Computed values

DD-PBE0 on HSE06 geometries gives N on O's site next to Si on Hf's site in monoclinic HfO2 in P21/c (charge +2, spin 1/2, on the O site with 3 Hf at a mean 2.08 Å, about C1 symmetry, nucleus: Hf with 7 O at 2.03 to 2.28 Å, 4.37 Å from the atom with the most spin) (remark: the isotropic part lacks core polarization) an isotropic hyperfine coupling constant of ¹⁷⁷Hf of 5.67 MHz and a ¹⁷⁷Hf anisotropic hyperfine parameter b (A∥ = a + 2b) of 0.61 MHz.